Simulation summary

wurtzite AlN (P63mc), Sc on Al's site next to interstitial N, charge 0, spin 1/2, about Cs symmetry, nucleus: Al with 5 N at 1.88 to 2.03 Å, 2.01 Å from the atom with the most spin
functional: DD-PBE0 on HSE06 geometries
²⁷Al nuclear quadrupole coupling constant (NQCC): 11.6 MHz
Voronoi spin population of the atom: 0.021 electrons

alpha-Al2O3 (R-3c), Ca on Al's site, charge +2, spin 3/2, about C3 symmetry, nucleus: Al with 6 O at 1.80 to 2.13 Å, 2.13 Å from the atom with the most spin, mean of 3 alike
functional: PBEsol on HSE06 geometries
remark: the ground state is unsure
²⁷Al nuclear quadrupole coupling constant (NQCC): -6.55 MHz
Voronoi spin population of the atom: -0.002 electrons